Computed values

## tetragonal beryllium zinc selenide (BeZnSe₂) (No. 122)
PET-MAD-S 1.6 (machine-learned potential) results
energy relative to the Pmn21 structure: -12.27 meV/atom